- orthorhombic YMgInTe3 (011) surface [#63], Mg-terminated, with Te beneath, from the bulk band edges: r2SCAN+rVV10 electron affinity 3.3 eV
- orthorhombic YF3, Ti replacing Y: r2SCAN with HSE06 band edges zero phonon line (electron capture at charge +1) 5.62 eV, relaxation energy (electron capture at charge +1) 1.77 eV, mean phonon energy (electron capture at charge +1) 56 meV, lower bound on the Huang Rhys factor (electron capture at charge +1) 31.7, classical barrier to nonradiative capture (electron capture at charge +1) 2.09 eV, emission peak if radiative (electron capture at charge +1) 3.85 eV
- orthorhombic Ca12Zn5In (101) surface [#71], In-terminated, with Zn beneath: r2SCAN meta-GGA work function 3.4 eV
- Pb7SnTe8 [Fm-3m], (110) surface, ending in half a plane of Pb4Te4 over Pb3SnTe4: r2SCAN+rVV10 surface energy 0.4 J/m2